Simulation summary

The (010) surface of ordered W0.5Mo0.5O3 (Amm2, orthorhombic) (terminated by a half layer of O, with WMoO2 beneath, from the bulk band edges) was studied in r²SCAN, where its ionization potential equals 8.03 eV.